| compound | method | remark | optical relative permittivity ε$_{opt}$ | zero-frequency dielectric constant |
|---|---|---|---|---|
| amorphous Si59Ca26B15 oxynitride with 39% N | r2SCAN+rVV10 | a learned potential made the glass | 3.02 | 8.19 |
| amorphous 52HfO$_2$-32SiO$_2$-16SrO (mol%) | r2SCAN+rVV10 | a learned potential made the glass | 3.30 | 11.4 |
| amorphous 38.9In$_2$O$_3$·33.3SnO$_2$·27.8ZnO | r2SCAN+rVV10 | a learned potential made the glass | 4.44 | 15.8 |
| amorphous 71SnO$_2$-18.7Ga$_2$O$_3$-10.3Al$_2$O$_3$ (mol%) | r2SCAN+rVV10 | a learned potential made the glass | 3.87 | 13.1 |